formula & space group & functional & result \\
\hline
Mg30SnVO32 & P4/mmm & r2SCAN+U & average Mg Bader charge 1.74 e; average Sn Bader charge 1.36 e; average V Bader charge 1.44 e; average O Bader charge -1.72 e \\
C8H5F6NO4S2 & Fdd2 & HSE06 hybrid DFT & computed minimum direct band gap 5.36 eV; computed SOC-corrected band gap 5.36 eV \\